Compound, Space group, System, Method, Result
InHf2GeTe2, "P-3m1, no. 164", -, r2SCAN+rVV10, net magnetic moment μ 0.00 Bohr magnetons per atom
magnesium titanium tin selenide Mg2TiSn2Se8, "P2_12_12_1, no. 19", (011) surface, r²SCAN, surface formation energy 0.33 J/m^2